r2SCAN+rVV10 gives a single Co adatom on Pt(111) under 3% of biaxial compression a nearest-neighbor Pt distance at the lowest-energy site of 2.43 Å, a height h at the preferred adsorption site, above the top atom of the clean surface of 1.93 Å, a Bader charge at the most stable site of 0.67 e, an adatom spin moment magnitude (Hirshfeld) at the preferred adsorption site of 2.46 μB and an energy of the hcp hollow relative to the fcc hollow of 0.007 eV.
r2SCAN predicts that In-on-Si substitutional defect near the amorphous SiO2/amorphous InGaZnO4 heterointerface (5.8 Å into the amorphous SiO2 from interface 2, at a site bonded to 4 O) (remark: one site in one model; involves a charge at which the stack's own anions bond to each other; not converged with the cell's size; the same calculation in HSE06 missed its lab check) has a disproportionation energy U_eff for 2 D^q → D^(q+1) + D^(q−1), q = +1 of 0.59 eV and a disproportionation energy U_eff for 2 D^q → D^(q+1) + D^(q−1), q = 0 of -0.79 eV.
harmonic transition-state theory on optB88-vdW//rev-vdW-DF2 predicts that the reaction Co(CO)3(NO)* → Co(CO)3* + NO* on Si-terminated CoSi2(111) precovered with 3.6 CO per nm² (1.12 nm² cell) (remark: the same calculation in rev-vdW-DF2 missed its lab check on clean surfaces' barriers; the path may rise further; only an estimate, as no saddle converged; may be too fast, as any rise to the separated fragments isn't counted) has a log₁₀ of the forward rate constant kf (s⁻¹) at 200 °C of 3.9, a log₁₀ of the forward rate constant kf (s⁻¹) at 300 °C of 5.4 and a log₁₀ of the forward rate constant kf (s⁻¹) at 400 °C of 6.5.
r2SCAN with a full core hole gives an O atom (neighbours Ga at 1.94 Å (which has 5 O), Ga at 1.98 Å (5 O), Zn at 1.99 Å (4 O), Zn at 2.48 Å (4 O); 2.53 Å from the defect) at an O vacancy (charge 0; the missing O was bonded to 1 In and 2 Zn; nearest metals Zn at 1.6 Å, In at 1.6 Å, Zn at 1.9 Å, Ga at 3.4 Å and Ga at 3.6 Å) in amorphous In-Ga-Zn oxide (In:Ga:Zn = 1:2:1) (remark: such values missed their lab check; a learned potential made the glass) an O K-edge absorption onset shift relative to the same atom without the defect of -0.62 eV and an O K-edge XAS centroid shift vs. the same atom in the defect-free structure of -0.16 eV.
HSE06 at r2SCAN's lattice predicts that a complex of a C-on-Si antisite and N incorporated on the C sublattice in 4H-SiC (4H polytype, charge -1, Cs symmetry) has an interatomic distance d_C–C from the defect C, averaged over 3 adjacent C atoms of 1.601 Å and an interatomic distance d_N–Si from the defect N, averaged over 3 adjacent Si atoms of 1.768 Å.
HSE06-D3(BJ)//r2SCAN+rVV10 predicts that the reaction O-InCl2* + Sb(SiMe3)3 → O-InCl(Sb(SiMe3)2)* + SiMe3Cl (ligand swap with a co-reactant; following O-H* + InCl3 → O-InCl2* + HCl; the grafted In is bonded to one O and one OH of the surface) on α-cristobalite SiO2(101) with 4.9 single silanols per nm² (1.63 nm² cell) (remark: not checked against measurements) has an adsorption energy before reaction (negative if bound) of -1.80 eV, a reaction energy with both reactants and products at infinite separation of -1.36 eV, an E(adsorbed products) − E(separated reactants), before desorption of -2.10 eV and an E_des of the gaseous product of 0.74 eV.
r2SCAN on HSE06 geometries predicts that a complex of Sc incorporated on the Ga sublattice and a N vacancy in alpha-GaN (charge -1, spin 1, about Cs symmetry, nucleus: N with 4 Ga at 1.94 to 2.00 Å, 3.14 Å from the atom with the most spin) (remark: the ground state is unsure; in a test radical the isotropic part was over 25% off the all-electron value) has a ¹⁴N isotropic hyperfine coupling constant of 22.1 MHz and a ¹⁴N anisotropic hyperfine constant b (A∥ = a + 2b) of 1.79 MHz.
PBEsol ΔSCF on r2SCAN+rVV10 geometries gives a Br atom (bonded to 3 Co of the surface; one of 2 alike) of reacted Br2 (split into 2 × Br (on Co)) on uncovered (0001) face of cobalt (coverage 1.19 per nm²) (remark: other products may be lower) a BE(Br 3d5/2) relative to the Fermi edge with single-line experimental calibration of 69.09 eV.